formula, symmetry, system, theory, result
CO2-III, Cmce, at 6 GPa, DFT (LDA), hole effective mass (harmonic mean over directions) 1.855 m0
ScHf2TaC4, "P2/m, #10", -, DFT-PBEsol, calculated electronic band gap 0.00 eV
PbTi3O7, "P2_1/m, #11", -, PET-MAD-S 1.6 (machine-learned potential), V/N 12.1 Å3/atom
Au7Cu, Fmmm, -, DFT-r2SCAN, lowest zone-center optical phonon frequency (negative if imaginary) 34.40 1/cm